{"formula": "ordered GeTe0.5S0.5", "sg": "P2_1/m, no. 11", "case": "n-type conduction", "xc": "r2SCAN + SOC", "remark": "The undoped crystal's own electrons and holes change the coefficient by 10 μV/K or more up to 10¹⁸ per cm³ at 600 K and up to 10¹⁹ at 900 K, and the second set's often at heavier doping and lower temperature too. Those values, of which some even have their sign reversed, hang on the gap, and on giving electrons and holes the same relaxation time. r2SCAN usually makes a gap too narrow. HSE06 gives these bands a gap of 0.83 eV", "maximum PF/τ at room temperature with a Seebeck coefficient of at least 100 μV/K in magnitude [×10¹⁰ W/(m K² s)]": 7.1}
{"formula": "Rb2SnCl6 (rubidium hexachlorostannate(IV))", "sg": "Fm-3m, no. 225", "case": "holes in the valence band", "xc": "HSE06 + SOC", "maximum PF/τ at room temperature [×10¹⁰ W/(m K² s)]": 26, "maximum PF/τ at 600 K [×10¹⁰ W/(m K² s)]": 42, "maximum PF/τ at 900 K [×10¹⁰ W/(m K² s)]": 50}